Simulation summary

ωB97X-D3(BJ) run on gaseous SnMeBr3⁺, doublet, cation of: tribromo(methyl)tin finished: minimum Br atomic spin population (Hirshfeld) = 0.00, highest Br Hirshfeld spin population = 0.50
r2SCAN+rVV10//rev-vdW-DF2 run on dissociation of adsorbed cyclo[C(CHCH3)CHCHCHCHCH] into cyclo[C(CHCH2)CHCHCHCHCH]* and H* on Ru(0001) (remark: the same calculation in rev-vdW-DF2 missed its lab check) finished: activation energy from the adsorbed reactant = 0.64 eV
r2SCAN+rVV10 run on Hf0.5Zr0.5O2 (Pca2₁), (011) film, +3% biaxial strain, one Hf16Zr16O64 SQS (remark: not checked against measurements) finished: unit-cell edge length a = 5.408 Å, unit-cell edge b = 5.053 Å, lattice constant c = 5.096 Å
r2SCAN+rVV10 run on ZnF2 (110) surface, reaction Zn(acac)2* → Zn vacancy + Zn(acac)2(g) at a top Zn atom (originally bonded to 5 F), cell area 1.65 nm² (remark: not checked against measurements; a state may be metastable; crowded by its periodic images) finished: energy cost of releasing the etch product from the surface into the gas phase = 2.98 eV